DFT results

With PBEsol, we obtain for ordered In0.7Ga0.1Al0.2P0.6As0.4 [C2] (remark: doubtful: it relaxed to a cell whose proportions differ from the given one's by over 8%) a directional harmonic mean hole mass ⟨1/m_h*⟩⁻¹ of 0.127 m_e and an energy of mixing ΔE_mix (reference states: In4AlP3As2 and Ga4AlP3As2, both in space group I-4m2) of 4.684 meV atom⁻¹.

Calculations on CdHgZn2Te4 [Cm] with r²SCAN+D3(BJ)-ATM yield a directional harmonic mean hole mass ⟨1/m_h*⟩⁻¹ of 0.208 m_e.

With LDA, we obtain for Sb2ScAlO6 [R3m] (remark: doubtful) a directional harmonic mean hole mass ⟨1/m_h*⟩⁻¹ of 2.894 m_e.

With v2-sregTM, we obtain for CdHg2S3 [Cmc2_1] (remark: doubtful: the gap is so narrow that the bands may be inverted) a directional harmonic mean hole mass ⟨1/m_h*⟩⁻¹ of 0.130 m_e.

Calculations on a 2D form of ordered Hf0.5Zr0.5SSe [Cm] (2L) with rVV10 yield a directional harmonic mean hole mass ⟨1/m_h*⟩⁻¹ of 0.222 m_e.

With PBEsol, we obtain for TeSO4 [Ima2] (remark: doubtful: two programs disagree under PBEsol) a directional harmonic mean hole mass ⟨1/m_h*⟩⁻¹ of 2.765 m_e.

With r2SCAN, we obtain for ordered Al0.6In0.4As0.4Sb0.6 [Cm] a directional harmonic mean hole mass ⟨1/m_h*⟩⁻¹ of 0.160 m_e and an energy of mixing ΔE_mix (reference states: In5As2Sb3 and Al5As2Sb3, both in space group Cm) of 2.893 meV atom⁻¹.

Calculations on a sheet of SnSSe [P63mc] (4 layers) with LAK yield a directional harmonic mean hole mass ⟨1/m_h*⟩⁻¹ of 0.450 m_e.